First-principles data

K2CeMnO4 (P2/m) was studied in r2SCAN+U, where its density-of-states mass of conduction electrons equals 20 m_e, its conduction band effective density of states N_c at 300 K equals 2.3e+21 cm^-3, its energy of the next same-spin conduction band above the lowest conduction band equals 0.00 eV, its hole eff. mass equals 6.1 m_e, its density of states effective mass of holes equals 9.9 m_e and its N_v at 300 K equals 7.8e+20 cm^-3.
Within r2SCAN+U+rVV10, Fr2VI6 (R-3m, #166) is found to have a maximum ρλ over the transport axes of 47.4 ×10⁻¹⁶ Ω m² and a spin polarization of the current of 40 %.
Within DFT (r2SCAN), hcp zinc metal (P6_3/mmc, #194) is found to have an intensity reflection coefficient at 450 nm of 85 %, an intensity reflection coefficient at 550 nm of 77 %, an intensity reflection coefficient at 633 nm of 75 % and an intensity reflection coefficient at 650 nm of 74 %.
Within r2SCAN shifted to the HSE06 gap, Cs3Tl2PuO6 (C2/m) is found to have a refractive index n for 589 nm light polarised at 38° to the c axis of 2.17, a refractive index n at 17° from [100] (λ = 589 nm) of 2.19 and a n_b(589 nm) of 2.30.